According to PBE0-D3(BJ)//ωB97X-D3(BJ), the electron-attachment-induced cleavage of vapor-phase RhCl2Br into neutral RhClBr and the atomic chlorine anion (remark: not checked against measurements; a ground state's spin is unsure) has a 0 K thermochemical limit for the reaction of -1.44 eV.
According to ωB97M-V//ωB97X-D3(BJ), the gas-phase ion-pair formation e⁻ + ScMe2(OH) → ScMe(OH)⁺ + CH3⁻ + e⁻ (remark: not checked against measurements) has a 0 K thermochemical limit for the reaction of 8.90 eV.
At the CCSD(T)//ωB97X-D3(BJ) level, the gas-phase ion-pair formation e⁻ + Si(OH) → Si⁺ + OH⁻ + e⁻ (remark: not checked against measurements) shows a 0 K thermochemical limit for the reaction of 11.36 eV.
According to ωB97M-V//ωB97X-D3(BJ), the dipolar dissociation (DD) channel e⁻ + InClBr → Cl⁻ + [InBr]⁺ + e⁻ (gas phase) (remark: not checked against measurements) has a 0 K thermochemical limit for the reaction of 7.56 eV.
According to r2SCAN-D4//ωB97X-D3(BJ), ion-pair production in the gas phase (e + SnCl(NH2)3 → SnCl(NH2)2⁺ + NH2⁻ + e) (remark: not checked against measurements) has a 0 K thermochemical limit for the reaction of 9.71 eV.
At the ωB97M-V//ωB97X-D3(BJ) level, the dipolar dissociation (DD) channel e⁻ + SeOBr → O⁻ + [SeBr]⁺ + e⁻ (gas phase) (remark: not checked against measurements) shows a 0 K thermochemical limit for the reaction of 11.40 eV.
According to B2GP-PLYP-D3(BJ)//ωB97X-D3(BJ), free-electron attachment to vapor-phase CH2FCHF2 releasing one hydrogen atom and leaving CH2FCF2⁻ as a loosely bound adduct of its fragments (parent molecule: 1,1,2-trifluoroethane) (remark: not checked against measurements) has a 0 K thermochemical limit for the reaction of 2.01 eV.
According to r2SCAN-D4//ωB97X-D3(BJ), the gas-phase dissociative electron attachment e⁻ + RhCp(N2) → RhCp⁻ + N2 (remark: not checked against measurements; a ground state's spin is unsure) has a 0 K thermochemical limit for the reaction of 0.43 eV.
According to ωB97M-V//ωB97X-D3(BJ), Ru(CO)3⁻ formation through loss of neutral C2H4 in DEA to gaseous Ru(C2H4)(CO)3 (remark: not checked against measurements) has a 0 K thermochemical limit for the reaction of -0.15 eV.
According to ωB97M-V//ωB97X-D3(BJ), the dipolar dissociation (DD) channel e⁻ + NiFCl → Cl⁻ + [NiF]⁺ + e⁻ (gas phase) (remark: not checked against measurements) has a 0 K thermochemical limit for the reaction of 9.77 eV.
According to PBE0-D3(BJ)//ωB97X-D3(BJ), the gas-phase ion-pair formation e⁻ + tBuI → tBu⁺ + I⁻ + e⁻ (parent molecule: tert-butyl iodide) (remark: not checked against measurements) has a 0 K thermochemical limit for the reaction of 5.97 eV.
According to CCSD(T)//ωB97X-D3(BJ), dissociative electron capture by gaseous SF4Br to give SF3Br⁻ and atomic fluorine (remark: not checked against measurements; a species has a lower, rearranged form; the neutral has a lower form) has a 0 K thermochemical limit for the reaction of -0.99 eV.
According to ωB97M-V//ωB97X-D3(BJ), the gas-phase dissociative ionization e⁻ + ZnCl2(NHMe2) → ZnCl(NHMe2) + Cl⁺ + 2 e⁻ (remark: not checked against measurements) has a 0 K thermochemical limit for the reaction of 17.68 eV.
At the PBE0-D3(BJ)//ωB97X-D3(BJ) level, the gas-phase ion-pair formation e⁻ + La(SMe)3 → La(SMe)2⁺ + SMe⁻ + e⁻ (remark: not checked against measurements) shows a 0 K thermochemical limit for the reaction of 7.32 eV.
According to r2SCAN-D4//ωB97X-D3(BJ), the gas-phase ion-pair formation e⁻ + InMe2Cl → InMe2⁺ + Cl⁻ + e⁻ (remark: not checked against measurements) has a 0 K thermochemical limit for the reaction of 6.62 eV.
According to ωB97M-V//ωB97X-D3(BJ), the gas-phase reaction e + MoF5(OH) → OH⁺ + MoF5 + 2e (remark: not checked against measurements) has a 0 K thermochemical limit for the reaction of 15.62 eV.